Crystal  Space group  Method  Theoretical Eg [eV]
BiInSn  I4mm, no. 107  DFT-HSE06  0.00
Cu2Hf3PdZn3  P-62m, no. 189  DFT-PBEsol  0.00